First-principles data

YCuSn2 [P4/nmm] by r²SCAN → states at Fermi level with spin-orbit coupling 0.44 per eV per atom
Sr₂RuPdN [#123] by r²SCAN → plasma frequency 4.58 eV, rms Fermi velocity 5.34 ×10⁵ m/s, resistivity times mean free path 13.5 ×10⁻¹⁶ Ω m², lowest plasma frequency 3.44 eV, highest plasma frequency 6.27 eV, resistivity times mean free path along best axis 8.32 ×10⁻¹⁶ Ω m²
ThAg2 [P6/mmm] by r²SCAN → nearest neighbours (Ag–Ag) 2.81 Å, nearest neighbours (Th–Ag) 3.27 Å
YPt₆Zn [#123] by r²SCAN (remark: metallic, and in good metals electrons carry most of the heat) → bulk over shear modulus 2.89, longitudinal sound speed 4.19 km/s, transverse sound speed 2.04 km/s, mean sound speed 2.29 km/s, Debye temperature 271 K, minimum lattice thermal conductivity 0.72 W/(m K)
KNiInF₆ [#163] by r2SCAN+U → electron mass (in the ab plane) 0.62 m_e, electron mass (along c) 0.78 m_e
orthorhombic Ag₈GeS₆ by r²SCAN → field gradient Vzz (Ge) 1.49 ×10²¹ V/m², field gradient's asymmetry (Ge) 0.48, quadrupole coupling size (Ge) 7.04 MHz, highest NQR line (Ge) 1.15 MHz
Mo₅Al [#12] by r²SCAN → mean Bader charge (Mo) -0.17 e, mean Bader charge (Al) 0.86 e
Ca(SH)I [#186] by r2SCAN+rVV10 → electrons per atom (filled shells, H 1s) 0.5, band centre from the valence band top (filled shells, H 1s) -4.43 eV, electrons per atom (filled shells, S 3p) 5.0, band centre from the valence band top (filled shells, S 3p) -1.82 eV, electrons per atom (filled shells, I 5p) 5.7, band centre from the valence band top (filled shells, I 5p) -1.09 eV